When cobalt incorporated on the arsenic sublattice in alpha-As₂Se₃ (site 4e (3 × Se, mean bond length 2.42 Å)) is calculated with r2SCAN+rVV10 (remark: this charge state isn't settled), the distance from the Co atom to its nearest neighbour, Se (charge +1) is 2.23 Å, the displacement of the Co atom from the lattice site (charge +1) is 0.24 Å, the distance from the Co atom to its nearest neighbour, Se (charge 0) is 2.30 Å and the displacement of the Co atom from the lattice site (charge 0) is 0.47 Å.